formula & symmetry & case & functional & formation energy [eV] \\
\hline
Ti$_{12}$ZnGa$_3$ & P4/mmm & neutral Ti vacancy defect (site 2 of 5), supercell size: 32 atoms, reference: pure elements & MACE-MPA-0 (machine-learned potential) & 1.93 \\